First-principles data

## Ru(Me-amd)2 adsorbed on Al-terminated RuAl(100), Me-amd: N,N'-dimethylacetamidinate
r2SCAN+rVV10//rev-vdW-DF2 results
remark: the same calculation in rev-vdW-DF2 missed its lab check
E_f (vs. Ru(s), CH₄(g), NH₃(g), H₂(g)): 7.71 eV

## gas-phase dissociative ionization e⁻ + Nb(NMe2) → Nb + NMe2⁺ + 2 e⁻
PBE0-D3(BJ)//ωB97X-D3(BJ) results
remark: not checked against measurements; a ground state's spin is unsure; the ion is taken intact, though it has a lower isomer
thermochemical threshold Eth(0 K): 12.06 eV